Computed values

crystal & space group & system & theory & remark & result \\
\hline
Ta₂NbSi₂ (100) surface & #127 & thickness t = 13.4 Å & DFT (LDA) & - & average DOS within approximately ±0.2 eV of the Fermi level 0.611 states/eV per atom \\
Co₃Zn (110) surface & #123 & thickness t = 3.6 Å & PBEsol+SOC & - & average DOS within approximately ±0.2 eV of the Fermi level 1.417 states/eV per atom; maximum spin magnetic moment on a single atom 1.753 Bohr magnetons; maximum magnitude of the site-projected orbital moment 0.125 Bohr magnetons \\
SrAuAg (112̄0) surface & #187 & thickness t = 7.1 Å & rMS-RPBEl & - & average DOS within approximately ±0.2 eV of the Fermi level 0.319 states/eV per atom \\
Ta₆V₇ (101̄1) surface & #166 & thickness t = 8.5 Å & r2SCAN+SOC & - & average DOS within approximately ±0.2 eV of the Fermi level 1.161 states/eV per atom \\
Rh4Ni5 & I4/mmm & (100) surface, 3.9 Å film & DFT-PBEsol & - & average DOS within approximately ±0.2 eV of the Fermi level 1.759 states/eV per atom; near-EF spin polarization -33.67 %; maximum spin magnetic moment on a single atom 0.960 Bohr magnetons \\
Fe₅Rh (100) surface & #12 & thickness t = 8.6 Å & r2SCAN+rVV10 & - & average DOS within approximately ±0.2 eV of the Fermi level 0.585 states/eV per atom; near-EF spin polarization -56.78 %; maximum spin magnetic moment on a single atom 3.283 Bohr magnetons \\
Nb₄InC₂P (112̄0) surface & #187 & thickness t = 6.4 Å & DFT (r2SCAN) & - & average DOS within approximately ±0.2 eV of the Fermi level 0.588 states/eV per atom \\
HfNi6Ge6 & P6/mmm & (10-11) surface, 11.4 Å film & DFT-PBEsol & - & average DOS within approximately ±0.2 eV of the Fermi level 0.741 states/eV per atom \\
W₂Co (101) surface & #140 & thickness t = 9.2 Å & DFT-PBEsol & - & average DOS within approximately ±0.2 eV of the Fermi level 1.057 states/eV per atom \\
NbMo₂S₂Se₄ & #8 & ultrathin sheet, number of layers: 2 & HSE12s & - & average DOS within approximately ±0.2 eV of the Fermi level 0.363 states/eV per atom \\
BaMgAu₂ (101̄0) surface & #166 & thickness t = 8.1 Å & DFT-PBEsol & - & average DOS within approximately ±0.2 eV of the Fermi level 0.476 states/eV per atom \\
HfPt2Au & P4/mmm & (110) surface, 12.2 Å film & DFT-PBEsol & - & average DOS within approximately ±0.2 eV of the Fermi level 0.343 states/eV per atom \\
K₂NaZnF₆ & - & (110) thin film, approximately 9 Å thick, with Br on the outermost F sites & PBEsol+D3(BJ) & - & average DOS within approximately ±0.2 eV of the Fermi level 0.090 states/eV per atom \\
Pd6Sn2Si & - & (10-10) film, about 12 Å thick (on the ordered crystal's own axes), with Ni for the outermost Pd & DFT-PBEsol & - & average DOS within approximately ±0.2 eV of the Fermi level 0.364 states/eV per atom \\
LaNiSnSi & Cmcm & (001) surface, 8.6 Å film & DFT-PBEsol & - & average DOS within approximately ±0.2 eV of the Fermi level 0.625 states/eV per atom \\
AgSnBi & #107 & - & r2SCAN+D3(BJ)-ATM & - & average DOS within approximately ±0.2 eV of the Fermi level 0.437 states/eV per atom \\
Ba₄ZnO (100) surface & #63 & thickness t = 10.2 Å & MS-PBEl & - & average DOS within approximately ±0.2 eV of the Fermi level 0.904 states/eV per atom \\
V₂MoAu (110) surface & #123 & thickness t = 11.0 Å & vdW-DF3-opt1 & - & average DOS within approximately ±0.2 eV of the Fermi level 1.132 states/eV per atom \\
SrCuBi (112̄0) surface & #160 & thickness t = 4.6 Å & DFT-PBEsol & - & average DOS within approximately ±0.2 eV of the Fermi level 0.103 states/eV per atom \\
UPt3 & P63/mmc & (0001) surface, 7.4 Å film & PBEsol+SOC & doubtful & average DOS within approximately ±0.2 eV of the Fermi level 1.724 states/eV per atom; maximum spin magnetic moment on a single atom 1.262 Bohr magnetons; maximum magnitude of the site-projected orbital moment 1.628 Bohr magnetons \\
Co₂AlSi (110) surface & #225 & thickness t = 7.9 Å & DFT (LDA) & - & average DOS within approximately ±0.2 eV of the Fermi level 0.535 states/eV per atom; maximum spin magnetic moment on a single atom 0.000 Bohr magnetons \\
V₃Ir & #225 & - & DFT-PBEsol & - & average DOS within approximately ±0.2 eV of the Fermi level 0.739 states/eV per atom; average Fermi velocity 2.653 10⁵ m/s \\
PbCdSnTe₃ (010) surface & #44 & thickness t = 12.6 Å & DFT (LDA) & - & average DOS within approximately ±0.2 eV of the Fermi level 0.072 states/eV per atom \\
FeCo₂Pt & #99 & - & hybrid DFT (HSE06) & - & average DOS within approximately ±0.2 eV of the Fermi level 0.435 states/eV per atom; near-EF spin polarization -54.50 %; maximum spin magnetic moment on a single atom 3.338 Bohr magnetons \\
MgHfSb & #129 & - & DFT-PBEsol & - & average DOS within approximately ±0.2 eV of the Fermi level 0.276 states/eV per atom; VRH shear modulus G 41.07 GPa; VRH Young's modulus 104.9 GPa; elastic stiffness c11 120.6 GPa; elastic stiffness c12 65.34 GPa; elastic stiffness c13 44.13 GPa \\
RhCoP & P4/nmm & - & r2SCAN+rVV10 & - & average DOS within approximately ±0.2 eV of the Fermi level 0.730 states/eV per atom \\
BaRh₂GaAs (100) surface & #107 & thickness t = 8.4 Å & DFT-PBEsol & - & average DOS within approximately ±0.2 eV of the Fermi level 0.543 states/eV per atom \\
BaCu₂Al & #59 & - & DFT-PBEsol & - & average DOS within approximately ±0.2 eV of the Fermi level 0.603 states/eV per atom \\
WCu₄Al₃ (110) surface & #123 & thickness t = 3.9 Å & DFT-PBEsol & - & average DOS within approximately ±0.2 eV of the Fermi level 0.403 states/eV per atom \\
RuCoNi (100) surface & #12 & thickness t = 5.2 Å & DFT (r2SCAN) & - & average DOS within approximately ±0.2 eV of the Fermi level 1.145 states/eV per atom; near-EF spin polarization -21.95 %; maximum spin magnetic moment on a single atom 2.066 Bohr magnetons \\
Fe3Al5 & P4/mmm & - & r2SCAN+rVV10 & - & average DOS within approximately ±0.2 eV of the Fermi level 0.536 states/eV per atom \\
V₅Ir₄Pt (110) surface & #123 & thickness t = 7.7 Å & DFT-PBEsol & - & average DOS within approximately ±0.2 eV of the Fermi level 1.287 states/eV per atom \\